First-principles data

Formula, Space group, Functional, Result
CaIrO8Zr2, "Cmmm, orthorhombic", DFT (r2SCAN), Pugh's ratio B/G 2.47; longitudinal acoustic velocity 6.95 km s⁻¹; transverse elastic wave velocity vt 3.56 km s⁻¹; average acoustic velocity 3.99 km s⁻¹; Debye temperature (ΘD) 509 K; glass limit of κ_lat 1.4 W/(m·K)
Ag5Au4, "I4/mmm, tetragonal", DFT (r2SCAN), shortest Ag–Au distance 2.89 Å
AmO6Th2, "P-3m1, trigonal", DFT (r2SCAN), Am 5f electron count per atom (filled states) 5.8; mean energy of the filled americium 5f states measured from the valence band edge -1.46 eV; O 2p electron count per atom (filled states) 4.7; mean energy of the filled oxygen 2p states measured from the valence band edge -2.84 eV
Au4BaBi4, "P42/nmc, tetragonal", r²SCAN+rVV10, ρ × λ (worst axis) 34.6 ×10⁻¹⁶ Ω m²